First-principles data

Task: estimate the ωB97M-V/SMD//B3LYP-D4 with no outer waters result for [Cu(HO2)(OH)(H2O)3]⁰(aq) (square pyramidal, doublet, ligand bound by 1 O, protonated at O; ligand, in any protonation state: peroxide).
Answer: Wiberg index of the copper–oxygen bond to the ligand 0.30, Cu–hydroxido Wiberg BO 0.32, lowest Cu–OH2 Wiberg bond index 0.05 and largest Cu–O(water) Wiberg bond index 0.15